Formula  Space group  Functional  Remark  Result
tetragonal CdAs2 (100)/cubic InP (111)A interface, fit 2  -  r²SCAN+rVV10 with HSE06 band edges  -  valence band lineup (CdAs2 measured from InP) 0.154 eV; conduction band lineup (CdAs2 measured from InP) -0.318 eV
hexagonal Mg (0001)/rhombohedral RbTbSe2 (0001) Schottky contact  -  r²SCAN+rVV10 with HSE06 band edges  this method failed a lab check: a barrier's change between two metals on one substrate; 4f levels left out  n-SBH 2.49 eV; p-SBH 0.0532 eV
Pm-3m ErMg(110) on F-43m AlSb(110)  -  r²SCAN+rVV10  this method failed a lab check: work of separation  work per unit area to separate the interface into two free surfaces 1.72 J/m^2
ilmenite-type CaSnO3 (01-12)/tetragonal HfO2 (101) interface  -  r²SCAN+rVV10 with HSE06 band edges  -  valence band lineup (CaSnO3 measured from HfO2) -0.495 eV; conduction band lineup (CaSnO3 measured from HfO2) -2.00 eV
orthorhombic Y2Ni3B6  Cmmm  r²SCAN+rVV10  -  adhesion energy per unit area on Cu(001) calculated with r2SCAN+rVV10 3.35 J/m^2
Fm-3m PbTe(110) on C2/c Y2SiO5(20-1), fit 3  -  r²SCAN+rVV10 with HSE06 band edges  -  valence band lineup (PbTe measured from Y2SiO5) 3.62 eV; conduction band lineup (PbTe measured from Y2SiO5) -2.56 eV
trigonal CaCd2As2 (10-11)/cubic Mg3NF3 (100) interface  -  r²SCAN+rVV10 with HSE06 band edges  -  valence band lineup (CaCd2As2 measured from Mg3NF3) 2.75 eV; conduction band lineup (CaCd2As2 measured from Mg3NF3) -1.83 eV
orthorhombic MoO3 (100)/orthorhombic Gd3NbO7 (100) interface, fit 3  -  r²SCAN+rVV10 with HSE06 band edges  4f levels left out  valence band lineup (MoO3 measured from Gd3NbO7) -2.07 eV; conduction band lineup (MoO3 measured from Gd3NbO7) -3.13 eV
face-centered cubic Ag (110)/tetragonal TlInSe2 (100) Schottky contact, fit 4  -  r²SCAN+rVV10 with HSE06 band edges  this method failed a lab check: a barrier's change between two metals on one substrate  n-SBH -0.0642 eV; p-SBH 1.01 eV
Cmc21 MoP2(010) on Cmcm NbB(010)  -  r²SCAN+rVV10  -  work per unit area to separate the interface into two free surfaces 3.62 J/m^2; shortest film–substrate distance 2.01 Å; contact potential 0.873 eV
trigonal BaMg2Sb2 (0001) on a zinc-blende ZnTe (111)A substrate, fit 3  -  r²SCAN+rVV10  -  work per unit area to separate the interface into two free surfaces 0.630 J/m^2; shortest film–substrate distance 2.64 Å; interface dipole (ID) -0.806 eV
bcc V (100) on a cubic CaO (100) substrate  -  r²SCAN+rVV10  this method failed a lab check: work of separation  work per unit area to separate the interface into two free surfaces 1.57 J/m^2
trigonal Cs2PtC2 (10-10) on a hexagonal MnTe (10-12) substrate  -  r²SCAN+rVV10  -  work per unit area to separate the interface into two free surfaces 0.230 J/m^2; shortest film–substrate distance 3.92 Å; interface dipole (ID) -1.76 eV
half-Heusler ZrCoBi (110) on a monoclinic BaBiO3 (111) substrate  -  r²SCAN+rVV10  -  work per unit area to separate the interface into two free surfaces 3.11 J/m^2; shortest film–substrate distance 1.90 Å; interface dipole (ID) -0.625 eV
P2/c MgWO4(010) on P-4m2 CdZnTe2(100) [zincblende (110)]  -  r²SCAN+rVV10  -  work per unit area to separate the interface into two free surfaces 0.243 J/m^2; shortest film–substrate distance 2.65 Å; interface dipole (ID) -0.182 eV
cubic LaRh2 (111) on a tetragonal Zr2Si (001) substrate, fit 2  -  r²SCAN+rVV10  -  work per unit area to separate the interface into two free surfaces 3.43 J/m^2; shortest film–substrate distance 2.33 Å; contact potential -1.82 eV